DFT results

crystal  case  method  remark  thermochemical reaction threshold ΔE(0 K) [eV]
gas-phase negative ion formation via e⁻ + OsF2 → OsF⁻ + F  -  CCSD(T)//ωB97X-D3(BJ)  not checked against measurements  3.38
gas-phase dissociative electron attachment e⁻ + InMe2(CH2Ph) → InMe(CH2Ph)⁻ + CH3  -  B2GP-PLYP-D3(BJ)//ωB97X-D3(BJ)  not checked against measurements  0.94
gas-phase dissociative electron attachment e⁻ + WPhF5 → WPhF4⁻ + F  -  PBE0-D3(BJ)//ωB97X-D3(BJ)  not checked against measurements  1.96
gas-phase negative ion formation via e⁻ + RhO(OH)2 → Rh(OH)2⁻ + O  -  PBE0-D3(BJ)//ωB97X-D3(BJ)  not checked against measurements  1.94
ion-pair process e⁻ + SiH3OO → [O2]⁻ + [SiH3]⁺ + e⁻ (gas phase)  parent molecule: silylperoxyl radical  ωB97M-V//ωB97X-D3(BJ)  not checked against measurements  9.72
gas-phase ion-pair formation e⁻ + GeMe → Ge⁺ + CH3⁻ + e⁻  -  CCSD(T)//ωB97X-D3(BJ)  not checked against measurements  10.30
the gas-phase dissociative electron attachment e⁻ + Ni(CO)3(PF3) → Ni(CO)3⁻ + PF3  -  PBE0-D3(BJ)//ωB97X-D3(BJ)  not checked against measurements  -0.06
gas-phase dissociative ionization e⁻ + SiF3(NHMe) → SiF3 + NHMe⁺ (rearranged) + 2 e⁻  -  PBE0-D3(BJ)//ωB97X-D3(BJ)  not checked against measurements  10.69
reaction CHBrI(g) + e⁻ → CHBr(g) + I⁻(g)  -  B2GP-PLYP-D3(BJ)//ωB97X-D3(BJ)  not checked against measurements; a ground state's spin is unsure  -0.44
gas-phase ion-pair formation e⁻ + Te(iPr)Cl → TeCl⁻ + iPr⁺ + e⁻  -  B2GP-PLYP-D3(BJ)//ωB97X-D3(BJ)  not checked against measurements  7.17
gas-phase dissociative ionization e⁻ + MgCl(OSiMe3) → MgCl⁺ + OSiMe3 + 2 e⁻  -  PBE0-D3(BJ)//ωB97X-D3(BJ)  not checked against measurements  12.49
gas-phase ion-pair formation e⁻ + ZnMe(NMe2) → ZnMe⁺ + NMe2⁻ + e⁻  -  r2SCAN-D4//ωB97X-D3(BJ)  not checked against measurements  9.79
the gas-phase dissociative ionization e⁻ + Mo(CF3)Cl5 → Mo(CF3)Cl4 + Cl⁺ + 2 e⁻  -  PBE0-D3(BJ)//ωB97X-D3(BJ)  not checked against measurements  14.42
ionizing collision of an electron with a free SeO2Cl molecule producing SeOCl + O⁺ + 2e  -  CCSD(T)//ωB97X-D3(BJ)  not checked against measurements  15.94
gas-phase negative ion formation via e⁻ + CoClBr → CoCl⁻ + Br  -  B2GP-PLYP-D3(BJ)//ωB97X-D3(BJ)  not checked against measurements  2.33
the gas-phase dissociative ionization e⁻ + Ni(CO)3(CNMe) → Ni(CO)3⁺ + CNMe + 2 e⁻  CNMe: methyl isocyanide  PBE0-D3(BJ)//ωB97X-D3(BJ)  not checked against measurements; the double hybrid and the other functionals disagree  9.12